Within HSE, a nearest-neighbor Ge_La–O_i pair in hexagonal lanthanum oxide in P-3m1 (charge 0, spin 1/2, about C1 symmetry, nucleus: La with 7 O at 2.36 to 2.72 Å, 2.49 Å from the atom with the most spin) (remark: this charge is never the stable one; the isotropic part lacks core polarization) is found to have a ¹³⁹La Fermi contact hyperfine coupling of 69.4 MHz and a lanthanum-139 axial hyperfine parameter b (with A∥ = a + 2b) of 27.7 MHz.